Calculated properties

When an O atom (in H2O, which has no bond to the surface; bonded to 2 H; donating an H bond to O) of reacted H2O2 (split into O (on Si) and H2O (with no bond to the surface)) on H/Si(100)-(2×1) (1 ML, one H per dimer atom) (adsorbed at an areal density of 0.85/nm²) is calculated with PBEsol ΔSCF on r2SCAN+rVV10 geometries (remark: not checked against measurements; other products may be lower), the core-level O 1s binding-energy shift (relative to O bonded to H and O in gaseous H2O2) is -3.35 eV.
We ran r2SCAN ΔSCF on an O atom (of a hydroxyl; neighbours Ga at 1.93 Å (which has 4 O), In at 2.22 Å (5 O); H at 0.974 Å; 0.97 Å from the defect) at interstitial H (charge -1; as a hydroxyl; nearest metals In at 2.6 Å, Ga at 2.6 Å, Ga at 3.1 Å, In at 3.3 Å and Ga at 3.4 Å) in low-density a-InGaZnO4 (ρ = 5.53 g/cm³) (remark: a learned potential made the glass; metals trap two of the electrons, and in HSE06 such forms are almost never as stable as charge +1; without the cell's charged background, about 0.2 eV higher per unit of positive charge) and found that its core-level O 1s binding-energy shift (relative to its element's mean in the defect-free film) is 2.04 eV.
When an O atom (bonded to 3 Ti at 2.21 to 2.28 Å and 2 Zr at 2.23 to 2.24 Å; 2.5 Å from the defect's centre; 1.4 Å outside the electrode's outer plane that the polarization points away from) at an O vacancy (3.8 Å into the orthorhombic Hf0.5Zr0.5O2 from the electrode's outer plane that the polarization points away from) in a stack of o-Hf0.5Zr0.5O2 layer with TiN(111) contacts on both sides and a surplus of 5.6 O atoms per nm² is calculated with PBEsol ΔSCF on r2SCAN geometries (remark: atoms' shifts narrowly missed their lab check; one small model of the interface; the oxide has a head-to-head domain wall), the core-level O 1s binding-energy shift (relative to the same atom without the defect) is 0.30 eV, the initial-state part of the O 1s shift (relative to the same atom without the defect) is 0.31 eV and the final-state (screening) part of the O 1s shift (relative to the same atom without the defect) is -0.01 eV.
We ran PBEsol ΔSCF on HSE06 geometries on an O atom (bonded to 2 Si at 1.61 Å with an angle of 144°; 5.7 Å into the amorphous SiO2 from the interface) in a stack of SiO2 on Si0.5Ge0.5(001) strained to Si (remark: atoms' shifts narrowly missed their lab check; one small model of the interface; the alloy is an ordered stand-in) and found that its core-level O 1s binding-energy shift (relative to the mean line inside the amorphous SiO2) is 0.00 eV, its initial-state part of the O 1s shift (relative to the mean line inside the amorphous SiO2) is -0.06 eV and its final-state (screening) part of the O 1s shift (relative to the mean line inside the amorphous SiO2) is 0.06 eV.
We ran r2SCAN ΔSCF on a H_{i}-Al_{Ga} pair in beta-Ga2O3 (C2/m, #12) (charge +1, on the Ga site with 6 O at 1.94 to 2.08 Å, atom: O with 1 H at 0.98 Å and 3 Ga at 1.94 to 2.14 Å, 1.0 Å from the defect) (remark: such values missed their lab check) and found that its core-level O 1s binding-energy shift (relative to the same site in the perfect crystal) is 2.66 eV, its core-level O 1s binding-energy shift (relative to the mean over O's sites in the perfect crystal) is 2.44 eV, its initial-state part of the O 1s shift (relative to the same site in the perfect crystal) is 2.20 eV and its final-state (screening) part of the O 1s shift (relative to the same site in the perfect crystal) is 0.46 eV.
We ran PBEsol ΔSCF on r2SCAN+rVV10 geometries on an O atom (in C2H4O2; bonded to H and C) of reacted acetic acid (turned into C3H7O2 (with CH3 from the slab, on Si)) on trimethylsilylated α-cristobalite SiO2(101) (2.4 OSiMe3/nm², 2.4 OH/nm²) (adsorbed at an areal density of 0.61/nm²) (remark: not checked against measurements; one of several forms of this termination; other products may be lower) and found that its core-level O 1s binding-energy shift (relative to O bonded to H and C in gaseous AcOH) is -2.60 eV.
We ran LAK ΔSCF on r2SCAN geometries on an O atom (of a hydroxyl; neighbours In at 2.24 Å (which has 6 O), In at 2.27 Å (6 O), In at 2.33 Å (6 O); H at 1.007 Å; 1.01 Å from the defect) at interstitial H (charge +1; as a hydroxyl; nearest metals Zn at 2.2 Å, In at 2.5 Å, In at 2.5 Å, Zn at 2.7 Å and In at 2.8 Å) in amorphous indium zinc oxide with an atomic In:Zn ratio of 5:1 (remark: a learned potential made the glass; without the cell's charged background, about 0.2 eV higher per unit of positive charge) and found that its core-level O 1s binding-energy shift (relative to its element's mean in the defect-free film) is 1.35 eV.
We ran HSE06 ΔSCF on r2SCAN geometries on an O atom (neighbours In at 2.06 Å (which has 6 O), In at 2.15 Å (5 O), In at 2.19 Å (5 O)) in amorphous In-Ga-Zn oxide (In:Ga:Zn = 3:1:1) (defect-free, quenched sample 2) (remark: not checked against measurements; a learned potential made the glass) and found that its core-level O 1s binding-energy shift (relative to its element's mean in the defect-free film) is -0.56 eV.
When an O atom (of a hydroxyl; neighbours Zn at 2.02 Å (which has 5 O), In at 2.29 Å (5 O), In at 2.34 Å (4 O); H at 0.985 Å; 0.99 Å from the defect) at interstitial H (charge -1; as a hydroxyl; nearest metals Zn at 2.4 Å, In at 2.5 Å, In at 2.5 Å, In at 2.6 Å and In at 2.9 Å) in a-In–Ga–Zn–O with cation ratio In:Ga:Zn = 2:3:1 is calculated with LAK ΔSCF on r2SCAN geometries (remark: a learned potential made the glass; metals trap two of the electrons, and in HSE06 such forms are almost never as stable as charge +1; includes a lasting rearrangement of the glass; without the cell's charged background, about 0.2 eV higher per unit of positive charge), the core-level O 1s binding-energy shift (relative to its element's mean in the defect-free film) is 0.44 eV.
When an O atom (bonded to 2 Si at 1.67 to 1.68 Å with an angle of 114°; 2.5 Å from the defect's centre; 2.0 Å into the amorphous Si3N4 from the interface) at a Si dangling bond (backed by three N) (charge -1; 2.5 Å into the amorphous Si3N4 from the interface) in a stack of SiO2 on Si3N4 (model 2) is calculated with PBEsol ΔSCF on HSE06 geometries (remark: atoms' shifts narrowly missed their lab check; one small model of the interface; includes this model's interface dipole), the core-level O 1s binding-energy shift (relative to the mean line inside the amorphous SiO2 without the defect) is -1.92 eV, the initial-state part of the O 1s shift (relative to the mean line inside the amorphous SiO2 without the defect) is -1.05 eV and the final-state (screening) part of the O 1s shift (relative to the mean line inside the amorphous SiO2 without the defect) is -0.87 eV.
When an O atom (bonded to 2 Hf at 1.93 to 1.95 Å with an angle of 149°; 5.7 Å from the defect's centre; 4.8 Å into the amorphous HfO2 from the interface) at an O vacancy (charge 0; 1.7 Å into the amorphous HfO2 from the interface) in a stack of a-HfO2-coated a-Al2O3 is calculated with r2SCAN ΔSCF on HSE06 geometries (remark: atoms' shifts narrowly missed their lab check; one small model of the interface), the core-level O 1s binding-energy shift (relative to the same atom without the defect) is 0.15 eV.
When an O atom (bonded to 2 Si at 1.62 to 1.64 Å with an angle of 142°; 3.5 Å from the defect's centre; 1.4 Å into the amorphous SiO2 from the interface) at a Si dangling bond (backed by three Si, a model of the Pb1 centre) (charge +1; 1.4 Å into the Si from the interface) in a stack of SiO2 on Si(001) (model 2) is calculated with PBEsol ΔSCF on HSE06 geometries (remark: atoms' shifts narrowly missed their lab check; one small model of the interface), the core-level O 1s binding-energy shift (relative to the mean line inside the amorphous SiO2 without the defect) is 0.02 eV, the initial-state part of the O 1s shift (relative to the mean line inside the amorphous SiO2 without the defect) is 0.66 eV and the final-state (screening) part of the O 1s shift (relative to the mean line inside the amorphous SiO2 without the defect) is -0.64 eV.
We ran r2SCAN ΔSCF on an O atom (neighbours Ga at 1.83 Å (which has 4 O), In at 2.19 Å (6 O), In at 2.24 Å (6 O), Zn at 2.33 Å (5 O)) in a-In–Ga–Zn–O with cation ratio In:Ga:Zn = 4:2:3 (defect-free, melt-quenched sample 3) (remark: not checked against measurements; a learned potential made the glass) and found that its core-level O 1s binding-energy shift (relative to its element's mean in the defect-free film) is 0.06 eV.
We ran r2SCAN ΔSCF on an O atom (of a hydroxyl; neighbours In at 2.27 Å (which has 4 O), In at 2.32 Å (5 O), In at 2.34 Å (5 O); H at 0.993 Å; 0.99 Å from the defect) at interstitial H (charge -1; as a hydroxyl; nearest metals In at 2.6 Å, In at 2.7 Å, In at 2.8 Å, In at 2.8 Å and In at 3.1 Å) in In2O3 in the amorphous state (remark: a learned potential made the glass; it may ionize in a larger cell; metals trap two of the electrons, and in HSE06 such forms are almost never as stable as charge +1; includes a lasting rearrangement of the glass; without the cell's charged background, about 0.2 eV higher per unit of positive charge) and found that its core-level O 1s binding-energy shift (relative to its element's mean in the defect-free film) is 1.33 eV.
When an O atom (bonded to 1 H at 0.98 Å and 1 Si at 1.61 Å with an angle of 109°; bonded to the added H; 1.3 Å into the amorphous SiO2 from the interface) at interstitial H (charge -1; 0.6 Å into the amorphous SiO2 from the interface) in a stack of SiO2/4H-SiC(1-100) interface is calculated with HSE06 ΔSCF (remark: atoms' shifts narrowly missed their lab check; one small model of the interface; the H stays a proton, with its electrons on the stack's own atoms), the core-level O 1s binding-energy shift (relative to the mean line inside the amorphous SiO2 without the defect) is -1.81 eV.